First-principles data

We ran transition-state theory with Eckart tunneling on ωB97M-V//ωB97X-D3(BJ) on the gas-phase formation of Ge(CH2CH3)4 and ZnH(C2H5) from GeH(CH2CH3)3 and Zn(C2H5)2 via ligand exchange (remark: not checked against measurements) and found that its common logarithm of the high-pressure limiting rate coefficient in cm³ molecule⁻¹ s⁻¹ at 100 °C is -35.9, its common logarithm of the high-pressure limiting rate coefficient in cm³ molecule⁻¹ s⁻¹ at 200 °C is -31.8, its common logarithm of the high-pressure limiting rate coefficient in cm³ molecule⁻¹ s⁻¹ at 300 °C is -29.0 and its common logarithm of the high-pressure limiting rate coefficient in cm³ molecule⁻¹ s⁻¹ at 400 °C is -27.1.
We ran transition-state theory with Eckart tunneling on PW6B95-D3(BJ)//ωB97X-D3(BJ) on SiH3N(CH3)2(g) + H2O2(g) → SiH2(N(CH3)2)(OOH)(g) + H2(g) (remark: the same calculation in ωB97M-V missed its lab check on rates) and found that its common logarithm of the high-pressure limiting rate coefficient in cm³ molecule⁻¹ s⁻¹ at 100 °C is -32.1, its common logarithm of the high-pressure limiting rate coefficient in cm³ molecule⁻¹ s⁻¹ at 200 °C is -28.4, its common logarithm of the high-pressure limiting rate coefficient in cm³ molecule⁻¹ s⁻¹ at 300 °C is -26.0 and its common logarithm of the high-pressure limiting rate coefficient in cm³ molecule⁻¹ s⁻¹ at 400 °C is -24.2.
When the gas-phase formation of Hf(OH)4 and HI from Hf(OH)3I and H2O by protonolysis is calculated with transition-state theory with Eckart tunneling on CCSD(T)//ωB97X-D3(BJ) (remark: the same calculation in ωB97M-V missed its lab check on rates; its basis overbinds saddles with such heavy atoms, so the barrier is probably too low), the common logarithm of the high-pressure limiting rate coefficient in cm³ molecule⁻¹ s⁻¹ at 100 °C is -16.8, the common logarithm of the high-pressure limiting rate coefficient in cm³ molecule⁻¹ s⁻¹ at 200 °C is -16.0, the common logarithm of the high-pressure limiting rate coefficient in cm³ molecule⁻¹ s⁻¹ at 300 °C is -15.5 and the common logarithm of the high-pressure limiting rate coefficient in cm³ molecule⁻¹ s⁻¹ at 400 °C is -15.1.
We ran transition-state theory with Eckart tunneling on PW6B95-D3(BJ)//ωB97X-D3(BJ) on the gas-phase protolysis PtH(CH3)2Cp + H2 → PtH2(CH3)Cp + CH4 (remark: the same calculation in ωB97M-V missed its lab check on rates; part of the path wasn't followed, so the barrier may be higher) and found that its common logarithm of the high-pressure limiting rate coefficient in cm³ molecule⁻¹ s⁻¹ at 100 °C is -39.6, its common logarithm of the high-pressure limiting rate coefficient in cm³ molecule⁻¹ s⁻¹ at 200 °C is -33.8, its common logarithm of the high-pressure limiting rate coefficient in cm³ molecule⁻¹ s⁻¹ at 300 °C is -30.0 and its common logarithm of the high-pressure limiting rate coefficient in cm³ molecule⁻¹ s⁻¹ at 400 °C is -27.3.
When the gas-phase formation of SiH2ClI and SiI(CH3)3 from SiH2I2 and SiCl(CH3)3 via ligand exchange is calculated with transition-state theory with Eckart tunneling on ωB97M-V//ωB97X-D3(BJ) (remark: not checked against measurements), the common logarithm of the high-pressure limiting rate coefficient in cm³ molecule⁻¹ s⁻¹ at 100 °C is -38.1, the common logarithm of the high-pressure limiting rate coefficient in cm³ molecule⁻¹ s⁻¹ at 200 °C is -33.2, the common logarithm of the high-pressure limiting rate coefficient in cm³ molecule⁻¹ s⁻¹ at 300 °C is -30.0 and the common logarithm of the high-pressure limiting rate coefficient in cm³ molecule⁻¹ s⁻¹ at 400 °C is -27.7.
We ran transition-state theory with Eckart tunneling on r2SCAN-D4//ωB97X-D3(BJ) on the gas-phase reaction HfI4 + SiCl(OSiH3)3 → HfClI3 + SiI(OSiH3)3 (second reactant: a molecular model of a chloride; surface modeled: silica) (remark: not checked against measurements; another of the model's groups binds in the highest saddle, which may lie too low) and found that its common logarithm of the high-pressure limiting rate coefficient in cm³ molecule⁻¹ s⁻¹ at 100 °C is -28.8, its common logarithm of the high-pressure limiting rate coefficient in cm³ molecule⁻¹ s⁻¹ at 200 °C is -26.3, its common logarithm of the high-pressure limiting rate coefficient in cm³ molecule⁻¹ s⁻¹ at 300 °C is -24.6 and its common logarithm of the high-pressure limiting rate coefficient in cm³ molecule⁻¹ s⁻¹ at 400 °C is -23.3.
When the protonolysis reaction In(CH3)3 + CH3C(O)OH → In(CH3C(O)O)(CH3)2 + CH4 in the gas phase is calculated with transition-state theory with Eckart tunneling on ωB97M-V//ωB97X-D3(BJ) (remark: this method missed its lab check on rates; overstated, as the saddle lies below the reactants), the common logarithm of the high-pressure limiting rate coefficient in cm³ molecule⁻¹ s⁻¹ at 100 °C is -11.8, the common logarithm of the high-pressure limiting rate coefficient in cm³ molecule⁻¹ s⁻¹ at 200 °C is -12.5, the common logarithm of the high-pressure limiting rate coefficient in cm³ molecule⁻¹ s⁻¹ at 300 °C is -12.9 and the common logarithm of the high-pressure limiting rate coefficient in cm³ molecule⁻¹ s⁻¹ at 400 °C is -13.2.
We ran transition-state theory with Eckart tunneling on PBE0-D3(BJ)//ωB97X-D3(BJ) on the gas-phase protolysis RhF6 + CH3CH2OH → Rh(CH3CH2O)F5 + HF (remark: the same calculation in ωB97M-V missed its lab check on rates; in ωB97M-V at 300 °C it's limited by collisions, so only an upper bound; needs a change of spin, so may be far slower; overstated, as the saddle lies below the reactants) and found that its log₁₀(k_∞/cm³ molecule⁻¹ s⁻¹) at 100 °C for the quartet pathway is -9.5, its log₁₀(k_∞/cm³ molecule⁻¹ s⁻¹) at 200 °C for the quartet pathway is -9.7, its log₁₀(k_∞/cm³ molecule⁻¹ s⁻¹) at 300 °C for the quartet pathway is -10.0 and its log₁₀(k_∞/cm³ molecule⁻¹ s⁻¹) at 400 °C for the quartet pathway is -10.3.
When the gas-phase oxidative addition NbHCp2 + CH3OH → NbH2(CH3O)Cp2 is calculated with transition-state theory with Eckart tunneling on PBE0-D3(BJ)//ωB97X-D3(BJ) (remark: the same calculation in ωB97M-V missed its lab check on rates; needs a change of spin, so may be far slower; may be far slower at low pressure), the decadic logarithm of the infinite-pressure rate coefficient in cm³ s⁻¹ molecule⁻¹ for the singlet route at 100 °C is -18.2, the decadic logarithm of the infinite-pressure rate coefficient in cm³ s⁻¹ molecule⁻¹ for the singlet route at 200 °C is -17.7, the decadic logarithm of the infinite-pressure rate coefficient in cm³ s⁻¹ molecule⁻¹ for the singlet route at 300 °C is -17.2 and the decadic logarithm of the infinite-pressure rate coefficient in cm³ s⁻¹ molecule⁻¹ for the singlet route at 400 °C is -16.9.
We ran transition-state theory with Eckart tunneling on r2SCAN-D4//ωB97X-D3(BJ) on IrH(PF3)3 + NH3 → IrH2(NH2)(PF3)3 (gas phase, oxidative addition) (remark: the same calculation in ωB97M-V missed its lab check on rates; in ωB97M-V at 300 °C it's limited by the product's own Gibbs energy, so only an upper bound; a species has a lower, rearranged form; needs a change of spin, so may be far slower; may be far slower at low pressure; strong spin-orbit coupling is left out; the path may end in a higher isomer of the product; a species is a high-lying triplet, not what would really form) and found that its decadic logarithm of the infinite-pressure rate coefficient in cm³ s⁻¹ molecule⁻¹ for the singlet route at 100 °C is -41.2, its decadic logarithm of the infinite-pressure rate coefficient in cm³ s⁻¹ molecule⁻¹ for the singlet route at 200 °C is -35.2, its decadic logarithm of the infinite-pressure rate coefficient in cm³ s⁻¹ molecule⁻¹ for the singlet route at 300 °C is -31.2 and its decadic logarithm of the infinite-pressure rate coefficient in cm³ s⁻¹ molecule⁻¹ for the singlet route at 400 °C is -28.4.
We ran transition-state theory with Eckart tunneling on CCSD(T)//ωB97X-D3(BJ) on the gas-phase protolysis InCp + CH3SH → In(CH3S) + CpH (remark: the same calculation in ωB97M-V missed its lab check on rates; its basis overbinds saddles with such heavy atoms, so the barrier is probably too low) and found that its common logarithm of the high-pressure limiting rate coefficient in cm³ molecule⁻¹ s⁻¹ at 100 °C is -23.3, its common logarithm of the high-pressure limiting rate coefficient in cm³ molecule⁻¹ s⁻¹ at 200 °C is -21.3, its common logarithm of the high-pressure limiting rate coefficient in cm³ molecule⁻¹ s⁻¹ at 300 °C is -20.0 and its common logarithm of the high-pressure limiting rate coefficient in cm³ molecule⁻¹ s⁻¹ at 400 °C is -19.0.
We ran transition-state theory with Eckart tunneling on PW6B95-D3(BJ)//ωB97X-D3(BJ) on the gas-phase protolysis Cu(P(CH3)3)Cp + HCl → Cu(P(CH3)3)Cl + CpH (remark: the same calculation in ωB97M-V missed its lab check on rates) and found that its common logarithm of the high-pressure limiting rate coefficient in cm³ molecule⁻¹ s⁻¹ at 100 °C is -14.5, its common logarithm of the high-pressure limiting rate coefficient in cm³ molecule⁻¹ s⁻¹ at 200 °C is -14.3, its common logarithm of the high-pressure limiting rate coefficient in cm³ molecule⁻¹ s⁻¹ at 300 °C is -14.2 and its common logarithm of the high-pressure limiting rate coefficient in cm³ molecule⁻¹ s⁻¹ at 400 °C is -14.1.
When the gas-phase formation of AlH2(CH3) and SiH3CH3 from AlH(CH3)2 and SiH4 via ligand exchange is calculated with transition-state theory with Eckart tunneling on CCSD(T)//ωB97X-D3(BJ) (remark: not checked against measurements), the common logarithm of the high-pressure limiting rate coefficient in cm³ molecule⁻¹ s⁻¹ at 100 °C is -27.9, the common logarithm of the high-pressure limiting rate coefficient in cm³ molecule⁻¹ s⁻¹ at 200 °C is -24.9, the common logarithm of the high-pressure limiting rate coefficient in cm³ molecule⁻¹ s⁻¹ at 300 °C is -22.9 and the common logarithm of the high-pressure limiting rate coefficient in cm³ molecule⁻¹ s⁻¹ at 400 °C is -21.5.
When the gas-phase formation of SiH(CH3)(OCH3)2 and CH4 from SiH(CH3)2(OCH3) and CH3OH by protonolysis is calculated with transition-state theory with Eckart tunneling on ωB97M-V//ωB97X-D3(BJ) (remark: this method missed its lab check on rates), the common logarithm of the high-pressure limiting rate coefficient in cm³ molecule⁻¹ s⁻¹ at 100 °C is -36.4, the common logarithm of the high-pressure limiting rate coefficient in cm³ molecule⁻¹ s⁻¹ at 200 °C is -31.9, the common logarithm of the high-pressure limiting rate coefficient in cm³ molecule⁻¹ s⁻¹ at 300 °C is -29.0 and the common logarithm of the high-pressure limiting rate coefficient in cm³ molecule⁻¹ s⁻¹ at 400 °C is -26.8.
When the gas-phase formation of Sn(CH3)(NH2)3 and CH4 from Sn(CH3)2(NH2)2 and NH3 by protonolysis is calculated with transition-state theory with Eckart tunneling on CCSD(T)//ωB97X-D3(BJ) (remark: the same calculation in ωB97M-V missed its lab check on rates; its basis overbinds saddles with such heavy atoms, so the barrier is probably too low), the common logarithm of the high-pressure limiting rate coefficient in cm³ molecule⁻¹ s⁻¹ at 100 °C is -35.6, the common logarithm of the high-pressure limiting rate coefficient in cm³ molecule⁻¹ s⁻¹ at 200 °C is -31.1, the common logarithm of the high-pressure limiting rate coefficient in cm³ molecule⁻¹ s⁻¹ at 300 °C is -28.0 and the common logarithm of the high-pressure limiting rate coefficient in cm³ molecule⁻¹ s⁻¹ at 400 °C is -25.7.
We ran transition-state theory with Eckart tunneling on CCSD(T)//ωB97X-D3(BJ) on the gas-phase protolysis TiBr4 + CH3SH → Ti(CH3S)Br3 + HBr (remark: the same calculation in ωB97M-V missed its lab check on rates; its basis overbinds saddles with such heavy atoms, so the barrier is probably too low) and found that its common logarithm of the high-pressure limiting rate coefficient in cm³ molecule⁻¹ s⁻¹ at 100 °C is -25.2, its common logarithm of the high-pressure limiting rate coefficient in cm³ molecule⁻¹ s⁻¹ at 200 °C is -22.8, its common logarithm of the high-pressure limiting rate coefficient in cm³ molecule⁻¹ s⁻¹ at 300 °C is -21.2 and its common logarithm of the high-pressure limiting rate coefficient in cm³ molecule⁻¹ s⁻¹ at 400 °C is -20.0.